{"compound": "ordered Mg₀.₅Zn₀.₅O", "space_group": "Pmc2₁", "system": "cadmium at the zinc position, alloy with an ordered atomic arrangement", "method": "r2SCAN", "remark": "this charge state isn't settled", "nearest-neighbor Cd-O distance (charge state +1) [Å]": 2.12, "displacement of Cd from the lattice site in charge state +1 [Å]": 0.17}
{"compound": "B-niobia", "system": "cadmium at the niobium position", "method": "DD-RSH-CAM", "nearest-neighbor Cd-O distance (charge state -2) [Å]": 2.15, "displacement of Cd from the lattice site in charge state -2 [Å]": 0.15, "nearest-neighbor Cd-O distance (charge state -3) [Å]": 2.13, "displacement of Cd from the lattice site in charge state -3 [Å]": 0.09}